LiSbTe₂ (R3̄m) | r2SCAN+rVV10 | atomic volume 28.1 Å3/atom
PaPtP (P6₃/mmc) | r2SCAN meta-GGA | theoretical Eg 0.00 eV
LiMn₂O₃(OH)₃ (Cm) | r2SCAN+rVV10 | magnetization M 0.00 μ_B/atom
OsSbP (Pmn2₁) | r2SCAN meta-GGA | enthalpy of formation -0.28 eV/atom
IrBr₂F₂ (Cmmm) | optB86b-vdW | atomic volume 18.0 Å3/atom
parkerite-type Rh₃Bi₂Se₂ | GGA-PBEsol | density 10.34 g/cm³ | DOS at EF 0.51 per eV per atom
ordered Ba₀.₅Ca₀.₅ (Pm3̄m) | PBEsol, quasi-harmonic to first order | orientationally averaged linear TEC α at T = 300 K (GGA-PBEsol) 20.3 ppm/°C | thermodynamic Gruneisen parameter γth from PBEsol at T = 300 K 0.87 | isochoric thermal pressure coefficient at 300 K calculated with the PBEsol functional 0.75 MPa/K
SnTaNF₄ (P4) | r2SCAN meta-GGA | density 5.72 g/cm³ | formation energy with respect to competing phases 207 meV/atom | cohesive energy of the solid 5.11 eV/atom
PbFCl-type lead fluoroiodide | G0W0 with spin-orbit coupling | theoretical Eg 3.05 eV
Rb₂HfSe₃ (Cmcm) | r2SCAN+rVV10 | density 4.84 g/cm³ | formation energy with respect to competing phases -55 meV/atom | cohesive energy of the solid 4.31 eV/atom
MgAg6In (Fm-3m) | r2SCAN meta-GGA | atomic volume 17.9 Å3/atom
Rb₄PtZnO₂ (C2/m) | r2SCAN+rVV10 | atomic volume 26.2 Å3/atom